When a Zn atom (bonded to 4 O; to 5 O without the defect; 2.43 Å from the defect) at an O vacancy with one H 2.4 Å away (charge -1; as H on metal; the missing O was bonded to 2 In and 2 Zn; the metals nearest to the vacant site are In at 1.8 Å, Zn at 2.2 Å, In at 2.4 Å, Zn at 2.4 Å and Zn at 3.5 Å) in non-crystalline In-Zn oxide of metal composition In:Zn = 1:2 is calculated with LAK on r2SCAN geometries (remark: such values missed their lab check; a learned potential made the glass; it may ionize in a larger cell; metals trap two of the electrons, and in HSE06 such forms are almost never as stable as charge +1), the quadrupole coupling C_Q of ⁶⁷Zn is -26.3 MHz.
We ran HSE06 on r2SCAN geometries on a Zn atom (bonded to 3 O; to 4 O without the defect; 3.58 Å from the defect) at an O vacancy holding one H (charge -1; as H on metal; the missing O was bonded to 1 Ga and 3 Zn; nearest metals Zn at 1.6 Å, Zn at 2.2 Å, Zn at 2.2 Å, Ga at 2.3 Å and Zn at 3.3 Å) in non-crystalline Ga-Zn oxide of metal composition Ga:Zn = 1:5 (remark: such values missed their lab check; a learned potential made the glass; it may ionize in a larger cell; metals trap two of the electrons, and in HSE06 such forms are almost never as stable as charge +1) and found that its quadrupole coupling C_Q of ⁶⁷Zn is 19.6 MHz.
When a Zn atom (bonded to 4 O; 3.00 Å from the defect) at interstitial H (charge -1; as H on metal; nearest metals Zn at 1.6 Å, Zn at 1.7 Å, Zn at 2.8 Å, Zn at 2.8 Å and Ga at 3.0 Å) in amorphous In-Ga-Zn oxide (In:Ga:Zn = 2:1:3) is calculated with LAK on r2SCAN geometries (remark: such values missed their lab check; a learned potential made the glass; usually not the lowest form at this charge), the quadrupole coupling C_Q of ⁶⁷Zn is -18.7 MHz.
We ran LAK on r2SCAN geometries on a Zn atom (bonded to 4 O at 1.92 to 2.03 Å) in non-crystalline Ga-Zn oxide of metal composition Ga:Zn = 1:2 (pristine structure from quench run 6) (remark: such values missed their lab check; a learned potential made the glass) and found that its quadrupole coupling C_Q of ⁶⁷Zn is 17.5 MHz.
We ran DFT (r2SCAN) on a Zn atom (neighbours O at 1.86, 1.99, 2.13 and 2.20 Å; nearest metal Ga at 2.91 Å; 2.14 Å from the defect) at an O vacancy (charge +2; the missing O was bonded to 2 Ga and 1 Zn; nearest metals Zn at 2.1 Å, Ga at 2.4 Å, Zn at 2.9 Å, Ga at 2.9 Å and In at 3.1 Å) in amorphous InGaZnO4 (remark: such values missed their lab check; a learned potential made the glass) and found that its quadrupole coupling C_Q of ⁶⁷Zn is -37.8 MHz and its field-gradient asymmetry η is 0.72.
We ran HSE06 on r2SCAN geometries on a Zn atom (bonded to 4 O; 3.18 Å from the defect) at interstitial H (charge -1; as H on metal; nearest metals Zn at 1.7 Å, Ga at 1.8 Å, Zn at 3.1 Å, Zn at 3.2 Å and Ga at 3.2 Å) in non-crystalline Ga-Zn oxide of metal composition Ga:Zn = 1:1 (remark: such values missed their lab check; a learned potential made the glass; usually not the lowest form at this charge; the sign means little, as η is near 1) and found that its quadrupole coupling C_Q of ⁶⁷Zn is 20.1 MHz.
We ran LAK on r2SCAN geometries on a Zn atom (bonded to 4 O; 2.82 Å from the defect) at interstitial H (charge -1; as a hydroxyl; nearest metals Zn at 2.4 Å, Zn at 2.4 Å, Zn at 2.4 Å, Ga at 2.6 Å and In at 2.7 Å) in amorphous In-Ga-Zn oxide (In:Ga:Zn = 1:3:2) (remark: such values missed their lab check; a learned potential made the glass; metals trap two of the electrons, and in HSE06 such forms are almost never as stable as charge +1; includes a lasting rearrangement of the glass) and found that its quadrupole coupling C_Q of ⁶⁷Zn is 8.9 MHz.
When a Zn atom (bonded to 4 O; 3.19 Å from the defect) at an O vacancy holding two H (charge +2; as one H on metal and a hydroxyl; the missing O was bonded to 4 Zn; nearest metals Zn at 1.9 Å, Zn at 1.9 Å, Zn at 2.1 Å, Zn at 3.2 Å and Zn at 3.4 Å) in amorphous In-Zn oxide (In:Zn = 1:3) is calculated with DFT (r2SCAN) (remark: such values missed their lab check; a learned potential made the glass), the quadrupole coupling C_Q of ⁶⁷Zn is -25.0 MHz and the field-gradient asymmetry η is 0.65.
We ran LAK on r2SCAN geometries on a Zn atom (bonded to 4 O; 3.29 Å from the defect) at interstitial H (charge -1; as a hydroxyl; nearest metals Zn at 2.2 Å, Zn at 2.5 Å, Ga at 2.5 Å, Ga at 2.7 Å and Ga at 2.7 Å) in non-crystalline Ga-Zn oxide of metal composition Ga:Zn = 2:1 (remark: such values missed their lab check; a learned potential made the glass; the structure isn't a minimum in HSE06; metals trap two of the electrons; includes a lasting rearrangement of the glass) and found that its quadrupole coupling C_Q of ⁶⁷Zn is 20.7 MHz.
We ran LAK on r2SCAN geometries on a Zn atom (bonded to 4 O at 1.92 to 2.04 Å) in non-crystalline In-Zn oxide of metal composition In:Zn = 1:5 (pristine structure from quench run 5) (remark: such values missed their lab check; a learned potential made the glass) and found that its quadrupole coupling C_Q of ⁶⁷Zn is 23.6 MHz.
We ran LAK on r2SCAN geometries on a Zn atom (bonded to 4 O at 1.90 to 2.13 Å) in non-crystalline In–Ga–Zn oxide with [In]:[Ga]:[Zn] = 1:3:6 (pristine structure from quench run 6) (remark: such values missed their lab check; a learned potential made the glass) and found that its quadrupole coupling C_Q of ⁶⁷Zn is -25.0 MHz.
When a Zn atom (bonded to 5 O at 1.93 to 2.14 Å) in non-crystalline In–Ga–Zn oxide with [In]:[Ga]:[Zn] = 2:1:2 (pristine structure from quench run 5) is calculated with LAK on r2SCAN geometries (remark: such values missed their lab check; a learned potential made the glass), the quadrupole coupling C_Q of ⁶⁷Zn is -12.0 MHz.
We ran r2SCAN with semicore states on a Zn atom (bonded to 5 O at 1.96 to 2.27 Å) in amorphous In-Ga-Zn oxide (In:Ga:Zn = 3:2:1) (defect-free, quenched sample 3) (remark: such values missed their lab check; a learned potential made the glass) and found that its quadrupole coupling C_Q of ⁶⁷Zn is -20.4 MHz.
We ran DFT (r2SCAN) on a Zn atom (bonded to 4 O; 3.53 Å from the defect) at an O vacancy with one H 2.7 Å away (charge -1; as H on metal; the missing O was bonded to 2 In and 2 Zn; the metals nearest to the vacant site are In at 1.7 Å, Zn at 1.9 Å, In at 2.0 Å, Zn at 2.7 Å and Ga at 3.6 Å) in amorphous In-Ga-Zn oxide (In:Ga:Zn = 5:1:6) (remark: such values missed their lab check; a learned potential made the glass; it may ionize in a larger cell; metals trap two of the electrons, and in HSE06 such forms are almost never as stable as charge +1; the sign means little, as η is near 1) and found that its quadrupole coupling C_Q of ⁶⁷Zn is 26.2 MHz and its field-gradient asymmetry η is 0.95.
When a Zn atom (bonded to 4 O at 1.93 to 2.04 Å) in non-crystalline In–Ga–Zn oxide with [In]:[Ga]:[Zn] = 5:1:3 (pristine structure from quench run 6) is calculated with r2SCAN with semicore states (remark: such values missed their lab check; a learned potential made the glass), the quadrupole coupling C_Q of ⁶⁷Zn is 20.6 MHz.
When a Zn atom (bonded to 4 O; to 5 O without the defect; 3.97 Å from the defect) at an O vacancy holding two H (charge +2; as one H on metal and a hydroxyl; the missing O was bonded to 2 In and 1 Ga; nearest metals Ga at 1.7 Å, In at 2.3 Å, In at 2.9 Å, In at 3.3 Å and Zn at 3.4 Å) in amorphous In-Ga-Zn oxide (In:Ga:Zn = 3:1:1) is calculated with DFT (r2SCAN) (remark: such values missed their lab check; a learned potential made the glass; includes a lasting rearrangement of the glass), the quadrupole coupling C_Q of ⁶⁷Zn is -21.9 MHz and the field-gradient asymmetry η is 0.32.